BaSr2Pd6Sn3 (C2/m) by GGA-PBEsol => Ba–neighbour distance averaged over the 14 closest atoms 3.513 Å, Sr–neighbour distance averaged over the 14 closest atoms 3.501 Å
ordered Ba0.5Sr0.5N3Cl (Pm) by HSE06 hybrid DFT => Ba–neighbour distance averaged over the 14 closest atoms 3.244 Å, Sr–neighbour distance averaged over the 14 closest atoms 3.179 Å